DFT results

Pmc21 ScAlN2(110) [wurtzite (10-10)] on I23 Bi12SiO20(110) by r²SCAN+rVV10 with HSE06 band edges → valence band offset Ev(ScAlN2) − Ev(Bi12SiO20) 1.09 eV, conduction band offset Ec(ScAlN2) − Ec(Bi12SiO20) 1.93 eV
Pnnm OsAs2(010) on P63mc ZnO(10-10) by r²SCAN+rVV10 with HSE06 band edges → valence band offset Ev(OsAs2) − Ev(ZnO) 1.50 eV, conduction band offset Ec(OsAs2) − Ec(ZnO) 0.236 eV
orthorhombic BaAg2(011) with an orthorhombic TiSi(210) overlayer, coincidence cell 3 by r²SCAN+rVV10 → W_sep 1.37 J m⁻², shortest distance across the interface 2.51 Å, ΔΦ (TiSi relative to BaAg2) 2.21 eV
tetragonal BiOI(001) on top of cubic BaSnO3(100), coincidence cell 3 by r²SCAN+rVV10 with HSE06 band edges → valence band offset Ev(BiOI) − Ev(BaSnO3) -0.338 eV, conduction band offset Ec(BiOI) − Ec(BaSnO3) -0.911 eV
P-6m2 WC(10-10) on R-3m SrCN2(01-12) by r²SCAN+rVV10 with HSE06 band edges (remark: this method failed a lab check: a barrier's change between two metals on one substrate) → n-type Schottky barrier 2.15 eV, p-type Schottky barrier 2.26 eV
Pm-3m TmAu(110) on Pnma SrCaGe(100) by r²SCAN+rVV10 → shortest distance across the interface 2.89 Å, interfacial dipole 1.53 eV
monoclinic Cu2SiS3(010) on top of cubic BaSnO3(110), coincidence cell 2 by r²SCAN+rVV10 with HSE06 band edges → valence band offset Ev(Cu2SiS3) − Ev(BaSnO3) 2.35 eV, conduction band offset Ec(Cu2SiS3) − Ec(BaSnO3) 2.27 eV
hexagonal Ru(0001) with a monoclinic Pd7Se2(100) overlayer by r²SCAN+rVV10 → W_sep 3.56 J m⁻², shortest distance across the interface 2.56 Å, ΔΦ (Pd7Se2 relative to Ru) -0.195 eV
SiC(110) [F-43m] with a η′-Cu6Sn5(001) overlayer by r²SCAN+rVV10 (remark: this method failed a lab check: work of separation) → W_sep 2.30 J m⁻²
Y4Ba3O9 (R32), (01-12) facet by DFT (r2SCAN) → surface energy per unit area 0.9 J m⁻²
rhombohedral CaSnF6(01-12) with a hexagonal Hf5Al3N(10-10) overlayer by r²SCAN+rVV10 → shortest distance across the interface 1.78 Å, interfacial dipole -1.01 eV
orthorhombic YCuS2(100) with a cubic TiN(100) overlayer by r²SCAN+rVV10 → shortest distance across the interface 2.47 Å, interfacial dipole -1.38 eV
Pnma NaMgF3(010) on Pbcn Rh2O3(100) by r²SCAN+rVV10 → W_sep 2.04 J m⁻², shortest distance across the interface 2.08 Å, interfacial dipole -0.142 eV
rhombohedral ZnPtF6(11-20) with a δ-NbN(100) overlayer by r²SCAN+rVV10 (remark: this method failed a lab check: work of separation) → W_sep 3.00 J m⁻²
AlSb(110)/Ru2Si interface by r²SCAN with HSE06 band edges (remark: this method failed a lab check: a barrier's change between two contacts on one III–V crystal; this method failed a lab check: a barrier's change between two nitrides or other such compounds on Si or Ge) → n-type Schottky barrier 0.956 eV, p-type Schottky barrier 0.615 eV
PbI2 on SnS2 by r²SCAN+rVV10 with HSE06 band edges (remark: this method failed a lab check: barrier for holes) → valence band offset Ev(SnS2) − Ev(PbI2) -0.581 eV
R-3m Sb2Te2Se(0001) on Pnma SrV2O6(100) by r²SCAN+rVV10 → W_sep 0.163 J m⁻², shortest distance across the interface 2.88 Å, interfacial dipole -1.42 eV
trigonal SrMg2As2(10-11) on top of cubic ZrO2(110) by r²SCAN+rVV10 with HSE06 band edges → valence band offset Ev(SrMg2As2) − Ev(ZrO2) 3.07 eV, conduction band offset Ec(SrMg2As2) − Ec(ZrO2) -0.0661 eV
bcc V(100) with a tetragonal TaMoN(001) overlayer by r²SCAN+rVV10 → W_sep 4.62 J m⁻², shortest distance across the interface 1.99 Å, ΔΦ (TaMoN relative to V) -1.21 eV
P42/nmc ZrO2(001) on P63mc CdSe(10-10), fit 2 by r²SCAN+rVV10 → W_sep 0.478 J m⁻², shortest distance across the interface 2.31 Å, interfacial dipole -0.149 eV
ZnMg2O3 (P-3m1) by hybrid DFT (HSE06) → calculated Eg^dir 5.11 eV
zircon-type ZrSiO4(110) on top of tetragonal MnF2(101) by r²SCAN+rVV10 with HSE06 band edges → valence band offset Ev(ZrSiO4) − Ev(MnF2) -0.807 eV, conduction band offset Ec(ZrSiO4) − Ec(MnF2) 0.865 eV
Fm-3m PbSe(110) on R-3c PrAlO3(10-14) by r²SCAN+rVV10 → W_sep 0.647 J m⁻², shortest distance across the interface 2.46 Å, interfacial dipole -0.475 eV
hexagonal MoSe2(0001) with a β-NaN3(01-12) overlayer by r²SCAN+rVV10 → W_sep 0.242 J m⁻², shortest distance across the interface 3.20 Å, interfacial dipole -0.0348 eV